First-principles data

crystal & case & method & remark & result \\
\hline
Si(100)-(2×1) dimer rows capped with one Cl per dimer atom, 3.4 Cl per nm² swapped for F & one impact of a neutral 25 eV Ar atom, incident along the normal, on a line that passes 1.55 Å from F 1.5 Å above the top and 1.89 Å from Si at the top, slab at 0 K, depths below the host's highest atom, negative above it & r2SCAN molecular dynamics & one trajectory, not a mean & depth z of the projectile 38.6 fs into the simulation -0.77 Å; depth z of the projectile 45.5 fs into the simulation -0.19 Å; depth z of the projectile 65 fs into the simulation 0.88 Å; depth z of the projectile 84.9 fs into the simulation 1.09 Å; depth z of the projectile 251.6 fs into the simulation 0.61 Å; depth z of the projectile 374.5 fs into the simulation -1.77 Å \\
rearranged form of bare β-Si3N4(0001) & one impact of a neutral 15 eV Ar atom, incident along the normal, aimed at a point 0.1 Å from the highest atom, which is N, on a line that passes 0.10 Å from N at the top and 1.47 Å from Si 0.6 Å below the top, slab at 0 K, depths below the host's highest atom, negative above it & r2SCAN molecular dynamics & one trajectory, not a mean & depth z of the projectile 111.8 fs into the simulation -1.57 Å; depth z of the projectile 125.8 fs into the simulation -2.10 Å; depth z of the projectile 139.8 fs into the simulation -2.66 Å; depth z of the projectile 153.8 fs into the simulation -3.23 Å \\
Si0.5Ge0.5(100)-(2×1), with one Cl on each dimer atom & one impact of a neutral 15 eV Ar atom, incident along the normal, aimed at a point 0.1 Å from the highest Si atom, on a line that passes 0.64 Å from Cl 1.9 Å above the top and 0.10 Å from Si at the top, slab at 0 K, depths below the host's highest atom, negative above it & r2SCAN molecular dynamics & one trajectory, not a mean & depth z of the projectile 60 fs into the simulation -2.89 Å; depth z of the projectile 98.3 fs into the simulation -2.83 Å; depth z of the projectile 182.3 fs into the simulation -3.24 Å; depth z of the projectile 266.3 fs into the simulation -3.81 Å; depth z of the projectile 350.3 fs into the simulation -4.54 Å; depth z of the projectile 434.3 fs into the simulation -5.30 Å \\